Simulation summary

Within r2SCAN+D3(BJ), C18H16Cl2N4Pd in P-1 (under 1.5 GPa pressure) (remark: doubtful) is found to have an electron effective mass m* of 8.02 m_0.
Within PBEsol, CaMgMo2N6 in P1 (-2% biaxial strain in the (010) plane) (remark: doubtful: it relaxed to a cell whose proportions differ from the given one's by over 8%) is found to have a directional harmonic mean hole mass ⟨1/mh*⟩⁻¹ of 0.966 m_0, a strain energy Es of 5.731 meV per atom and an average in-plane stress (tensile positive) of -3.137 GPa.
Fe3Pt2 in P-3m1 (at the lattice parameters of Fe3Ni2) was studied in PBEsol, where its net magnetic moment μ equals 1.75 μ_B/atom.
Within GW (G₀W₀@r2SCAN), C8H9NO in P-1 is found to have a theoretical direct band gap of 6.048 eV.
ordered Hf0.5Zr0.5Ag4 in C2/m (+3.6% [100] uniaxial strain, lateral dimensions fixed) was studied in HSE06, where its D(E) averaged from about 0.2 eV below to about 0.2 eV above EF equals 0.389 states/eV per atom, its strain energy Es equals 11.55 meV per atom and its σ (uniaxial, tension positive) equals 5.211 GPa.
Pd5SnTe2 in I4/mmm was studied in rev-vdW-DF2, where its theoretical electronic band gap equals 0.00 eV.
Within PBEsol, VNb2Si2C5 in P3m1 is found to have a formation energy from the elements of 0.11 eV/atom.
BIn3N2P2 in P3m1 (under 3 GPa pressure) was studied in r²SCAN, where its cell volume per atom equals 16.6 Å^3/atom.
Within MACE-MPA-0 (machine-learned potential), AgAu3Bi4O8 in R-3m is found to have a stiffness matrix element C44 of 11.11 GPa, a ν_VRH of 0.387, a longitudinal wave speed cL in a polycrystal of 3.357 km s⁻¹, a polycrystalline transverse sound velocity of 1.441 km s⁻¹ and a Debye temperature (elastic) of 182.4 K.
Within HLE17, ordered HgS0.6Se0.2Te0.2 in R3m (remark: doubtful) is found to have a D(E) averaged from about 0.2 eV below to about 0.2 eV above EF of 0.275 states/eV per atom.
Within PBEsol, ordered GeS0.2Te0.8 in R-3m is found to have a formation energy from the elements of -0.11 eV/atom.
Within PBEsol, FeRhPt in I4mm (+3.6% shear strain between [001] and [100]) (remark: not the ground state) is found to have a net magnetic moment μ of 0.98 μ_B/atom.